Task: estimate the vdW-DF3-opt1 result for a Be_Cu center in L10 AuCu [P4/mmm] (site fraction 1/16) (remark: doubtful: it includes the strain energy of another functional's geometry).
Answer: ΔE_sub -0.12 eV

Task: estimate the HSE06 result for Te substituting for Hf in HfO2 [P42/nmc] (1 in 16).
Answer: calculated largest energy gap near the Fermi level 4.607 eV and calculated energy of the lowest unoccupied state relative to the highest occupied state 4.607 eV
In experiments on undoped HfO2 (phase not stated), the band gap is 5.6 eV.

Q: What does r²SCAN give for a Zn_Ga center (5-fold site) in Sr3Mg3Ga8 [C2/m] (site fraction 1/16)?
A: The lattice parameter a is 14.50 Å, the lattice constant b is 10.03 Å, the c is 4.467 Å, the mean dopant–neighbour distance over the 5 closest atoms is 2.668 Å and the atomic volume change ΔΩ/Ω0 is -0.148 %.

Task: estimate the HSE06 result for Ag5Sn [Cmmm] (remark: doubtful: it includes the strain energy of another functional's geometry).
Answer: ΔEf -0.01 eV/atom

Task: estimate the HSE06 result for a Bi_Se center in Hf2N2Se [Immm] (site fraction 1/5).
Answer: lattice parameter a 3.618 Å, lattice constant b 4.091 Å, c 12.17 Å, mean dopant–neighbour distance over the 4 closest atoms 2.902 Å and atomic volume change ΔΩ/Ω0 2.882 %

Q: What does r2SCAN+SOC give for a Si_Ge center (next to 3 Cu and 6 Sc) in ScCuGe [P31m] (site fraction 1/9)?
A: The average DOS within approximately ±0.4 eV of the Fermi level is 0.191 states/eV per atom.

Task: estimate the r2SCAN+D3(BJ)-ATM result for the CsRbZn2P2 (11-20) surface [P-3m1] (d_slab = 6.1 Å).
Answer: calculated band-gap energy 1.36 eV

Task: estimate the HISS result for the SnS (010) surface [P2_12_12_1] (d_slab = 8.9 Å).
Answer: calculated band-gap energy 1.84 eV
In the lab, bulk SnS (Pnma) shows a band gap of 1.1 eV.

Q: What does SOGGA11 give for a Lu_Hf center in Hf2Ge [I4/mcm] (site fraction 1/16) (remark: doubtful: it includes the strain energy of another functional's geometry)?
A: The ΔE_sub is 0.44 eV.

Task: estimate the SevenNet-0 (machine-learned potential) result for a Ta_Nb center (site 1 of 5) in TiNb10 [C2/m] (site fraction 1/30).
Answer: ΔE_sub -0.05 eV

Q: What does r2SCAN+SOC give for the Nb2IrSi2 (100) surface [P4/mbm] (d_slab = 12.2 Å)?
A: The calculated band-gap energy is 0.00 eV.

Task: estimate the PET-OMAD-S (machine-learned potential) result for BaCuSi [P4/nmm].
Answer: volume per atom 27.8 Å³ per atom

Q: What does GGA-PBEsol give for Li substituting for Ga in Cu7GaSi2 [I4/mmm] (1 in 5)?
A: The average DOS within approximately ±0.4 eV of the Fermi level is 0.296 states/eV per atom.

Task: estimate the WC result for the InAsO4 (100) surface [I4_1/amd] (d_slab = 10.3 Å).
Answer: IP 7.71 eV

Q: What does HSE06 give for a Fe_Mn center in LaMnSiN [P4/nmm] (site fraction 1/8) (remark: doubtful: it includes the strain energy of another functional's geometry)?
A: The ΔE_sub is -0.68 eV.

Q: What does vdW-DF3-opt1 give for YSbS3 [P2_1/m] (remark: doubtful: it includes the strain energy of another functional's geometry)?
A: The ΔEf is -1.32 eV/atom.

Q: What does r²SCAN give for a V_Ti[0] center in Ti2Co [I4/mcm] (24 atoms per supercell)?
A: The largest host-atom relaxation distance is 1.382 Å.

Task: estimate the r2SCAN-L result for a V_C[0] center (site 2 of 2) in ordered Ta0.5Nb0.5C [R3m] (28-atom supercell, elemental reference states) (remark: doubtful: it includes the strain energy of another functional's geometry).
Answer: defect formation energy 2.22 eV

Q: What does r²SCAN give for V2WSi2 [P4/mbm]?
A: The volume per atom is 13.4 Å³ per atom.

Task: estimate the LDA result for LaYSi2 [Amm2].
Answer: volume per atom 22.6 Å³ per atom

Task: estimate the HSE06 result for a Ge_As center in Sr5As3 [P6_3/mcm] (site fraction 1/12).
Answer: ΔE_sub 1.65 eV

Q: What does GGA-PBEsol give for a Vac_O[0] center (site 3 of 3) in BaV2O6 [C2/m] (27-atom supercell, elemental reference states)?
A: The defect formation energy is 4.70 eV.

Q: What does r2SCAN+SOC give for B substituting for C (site 3 of 3) in Sn3Si4C3 [P1] (1 in 9)?
A: The average DOS within approximately ±0.4 eV of the Fermi level is 0.115 states/eV per atom.

Task: estimate the MS2 result for Sb4SiS8 [F-43m].
Answer: ΔEf -0.33 eV/atom

Task: estimate the HSE03 result for a Mo_Ti center (site 2 of 3) in Ti4Pt3 [R-3] (site fraction 1/16).
Answer: average DOS within approximately ±0.4 eV of the Fermi level 0.673 states/eV per atom

Q: What does BEEF-vdW give for MoMn2Si [C2/m]?
A: The average DOS within approximately ±0.4 eV of the Fermi level is 0.640 states/eV per atom.

Q: What does r²SCAN give for TiIrSi [Pnma]?
A: The lattice parameter a is 6.256 Å, the lattice constant b is 3.851 Å and the c is 7.200 Å.

Q: What does HSE06 give for Hf3V3Nb2Co4 [I4/mmm] (remark: doubtful: it includes the strain energy of another functional's geometry)?
A: The ΔEf is -0.12 eV/atom.

Task: estimate the HSE06 result for Mn2Ge [I4/mmm] (remark: doubtful: the cells may be in different spin or electronic states, so their differences needn't come from the stated change).
Answer: total magnetic moment per atom 2.23 μ_B/atom

Q: What does r²SCAN give for TaNbC [Pmc2_1]?
A: The density is 11.37 g cm⁻³, the avg. NN distance rNN is 2.176 Å, the lattice parameter a is 3.082 Å, the lattice constant b is 4.954 Å, the c is 10.94 Å and the mean interatomic distance between niobium and its 3 nearest neighbouring atoms is 2.197 Å.

Task: estimate the r2SCAN+SOC result for the YRuSi (100) surface [P4/nmm] (d_slab = 18.7 Å) (remark: doubtful: it includes the strain energy of another functional's geometry).
Answer: E_surf 1.81 J/m^2

Q: What does HSE06 give for the Y6PdCu5 (010) surface [Cmmm] (d_slab = 7.3 Å)?
A: The average DOS within approximately ±0.2 eV of the Fermi level is 0.683 states/eV per atom.